Simulation summary

MoNb2HfN4 in P2/m, (001) biaxial strain, ε = +3% by optB88-vdW => near-Fermi-level density of states (DOS, window half-width ≈ 0.2 eV) 0.343 states/eV per atom